Within r2SCAN meta-GGA, C replacing N at the (11$\bar{2}$1) twin boundary in TaN with the WC structure (solute on the N site 1.5 Å away from the interface plane, boundary area of 0.66 nm² per solute atom) (remark: not checked against measurements) is found to have a segregation energy from a substitutional site in bulk TaN (negative if bound) of 0.11 eV.